Simulation summary

Calculations on a defect pair of substitutional Zn and Co at an interstitial site (Zn$_{Si}$–Co$_{i}$) in Si (charge -1, spin 1, about C3v symmetry, nucleus: Co with 1 Zn at 2.40 Å and 9 Si at 2.48 to 2.78 Å, part of the defect and with the most spin) with r2SCAN on HSE06 geometries (remark: not checked against measurements) yield a ⁵⁹Co nuclear quadrupole coupling constant of 5.17 MHz. Calculations on Co at the Si position (CoSi) in 3C-SiC (3C polytype, charge -2, spin 3/2, about Td symmetry, nucleus: Co with 4 C at 2.02 Å, part of the defect and with the most spin) with DD-PBE0 on HSE06 geometries (remark: not checked against measurements) yield a ⁵⁹Co nuclear quadrupole coupling constant of 0.00 MHz.